Computed values

crystal	case	theory	remark	0 K thermochemical threshold energy [eV]
RuO3⁻ formation by electron attachment to gas-phase RuO4 with loss of a neutral oxygen atom	-	B2GP-PLYP-D3(BJ)//ωB97X-D3(BJ)	not checked against measurements; spin-contaminated	2.00
e⁻ + S2F2 → [SF]⁻ + SF (DEA, gas phase)	parent molecule: disulfur difluoride	CCSD(T)//ωB97X-D3(BJ)	not checked against measurements	1.01
the gas-phase dissociative ionization e⁻ + SrS → Sr⁺ + S + 2 e⁻	-	CCSD(T)//ωB97X-D3(BJ)	not checked against measurements	9.00
gas-phase ion-pair formation e⁻ + SnH2(PMe3) → SnH2⁻ + PMe3⁺ + e⁻	-	CCSD(T)//ωB97X-D3(BJ)	not checked against measurements	7.83
gas-phase dissociative electron attachment e⁻ + Me2CO → CH3CO⁻ + CH3	parent molecule: acetone	B2GP-PLYP-D3(BJ)//ωB97X-D3(BJ)	not checked against measurements	3.17
the gas-phase ion-pair formation e⁻ + WCl5(NCMe) → WCl5⁻ + MeCN⁺ + e⁻	NCMe: acetonitrile	B2GP-PLYP-D3(BJ)//ωB97X-D3(BJ)	not checked against measurements	9.70
reaction HOCO(g) + e⁻ → C(OH)⁺(g) + O(g) + 2e⁻	parent molecule: hydroxyformyl radical	r2SCAN-D4//ωB97X-D3(BJ)	not checked against measurements	15.02
the gas-phase ion-pair formation e⁻ + SiMe3(vinyl) → SiMe3⁺ + C2H3⁻ + e⁻	-	ωB97M-V//ωB97X-D3(BJ)	not checked against measurements	9.71
gas-phase dissociative ionization e⁻ + TaCl4(dmae) → TaCl3(dmae) + Cl⁺ + 2 e⁻	dmae: 2-dimethylaminoethoxo	B2GP-PLYP-D3(BJ)//ωB97X-D3(BJ)	not checked against measurements	16.92
gas-phase dissociative ionization e⁻ + Si(nPr)Cl2 → SiCl2 + nPr⁺ (rearranged) + 2 e⁻	-	B2GP-PLYP-D3(BJ)//ωB97X-D3(BJ)	not checked against measurements	9.13
dissociative (e,2e) reaction of gas-phase Al(OAc)2 leading to neutral Al(OAc) and structurally rearranged OAc⁺	-	PBE0-D3(BJ)//ωB97X-D3(BJ)	not checked against measurements	11.68
CF2Cl + I⁻ channel of DEA to gaseous CF2ClI	-	ωB97M-V//ωB97X-D3(BJ)	not checked against measurements	-0.88
gas-phase electron-impact dissociative ionization e + GeF(OH)3 → GeF(OH)2⁺ + OH + 2e	-	r2SCAN-D4//ωB97X-D3(BJ)	not checked against measurements	12.74
gas-phase dissociative electron attachment e⁻ + GeH3(SiMe3) → GeH3⁻ + SiMe3	-	PBE0-D3(BJ)//ωB97X-D3(BJ)	not checked against measurements	1.59
electron-impact ion-pair formation from gas-phase GeOF2 giving GeOF⁺ and F⁻	-	r2SCAN-D4//ωB97X-D3(BJ)	not checked against measurements	11.53
gas-phase dissociative electron attachment e⁻ + CuCp(C2Me2) → CuCp⁻ + MeC≡CMe	C2Me2: 2-butyne	ωB97M-V//ωB97X-D3(BJ)	not checked against measurements; a structure keeps a stray imaginary mode	0.85
NH2⁻ formation from gaseous VO(NH2) by electron-induced ion-pair dissociation, leaving VO⁺	-	CCSD(T)//ωB97X-D3(BJ)	not checked against measurements; some of this molecule's thresholds have a large triples correction	9.96
electron-impact ion-pair formation from gas-phase HfOCl2 giving HfCl2⁺ and O⁻	-	B2GP-PLYP-D3(BJ)//ωB97X-D3(BJ)	not checked against measurements	13.44
IrO2 + H⁻ channel of DEA to gaseous IrO2H	-	PBE0-D3(BJ)//ωB97X-D3(BJ)	not checked against measurements	2.84
gas-phase ion-pair formation e⁻ + GaMeI → GaI⁺ + CH3⁻ + e⁻	-	CCSD(T)//ωB97X-D3(BJ)	not checked against measurements	9.94
gas-phase dissociative electron attachment e⁻ + nPrOH → CH3CH2CHOH + H⁻	parent molecule: 1-propanol	PBE0-D3(BJ)//ωB97X-D3(BJ)	not checked against measurements	3.25
reaction IrO2Br(g) + e⁻ → IrOBr⁺(g) + O(g) + 2e⁻	-	B2GP-PLYP-D3(BJ)//ωB97X-D3(BJ)	not checked against measurements; spin-contaminated	15.14
gas-phase dissociative electron attachment e⁻ + SnMe3(OSiMe3) → SnMe3 + OSiMe3⁻	-	ωB97M-V//ωB97X-D3(BJ)	not checked against measurements	1.45
electron-impact fragmentation of BCl3(AsH3) gas into the anion BCl3⁻ and the cation AsH3⁺	-	ωB97M-V//ωB97X-D3(BJ)	not checked against measurements	9.22
the gas-phase dissociative electron attachment e⁻ + SbCl2(SMe) → SbCl2 + SMe⁻	-	B2GP-PLYP-D3(BJ)//ωB97X-D3(BJ)	not checked against measurements	0.81
the gas-phase dissociative electron attachment e⁻ + Mo(C6H6)(CO)3 → Mo(C6H6)(CO)2⁻ + CO	-	ωB97M-V//ωB97X-D3(BJ)	not checked against measurements	1.02
reaction HSO2(g) + e⁻ → S(O)H⁺(g) + O(g) + 2e⁻	-	PBE0-D3(BJ)//ωB97X-D3(BJ)	not checked against measurements	14.03
gas-phase dissociative ionization e⁻ + Se(OH)(OEt) → Se(OH)⁺ + OEt + 2 e⁻	-	ωB97M-V//ωB97X-D3(BJ)	not checked against measurements; a structure keeps a stray imaginary mode	11.48
SrBr⁻ formation by electron attachment to gas-phase SrBr2 with loss of a neutral bromine atom	-	ωB97M-V//ωB97X-D3(BJ)	not checked against measurements	3.09
gas-phase reaction e + AlF3(CO) → AlF2(CO) + F⁺ + 2e	-	r2SCAN-D4//ωB97X-D3(BJ)	not checked against measurements	24.07
SnF3 + Br⁻ channel of DEA to gaseous SnF3Br	-	PBE0-D3(BJ)//ωB97X-D3(BJ)	not checked against measurements	-0.25
electron ionization of gaseous Ni(CO)3(N2) with neutral loss of Ni(CO)3 to leave N2⁺ and 2 free electrons	-	PBE0-D3(BJ)//ωB97X-D3(BJ)	not checked against measurements	16.01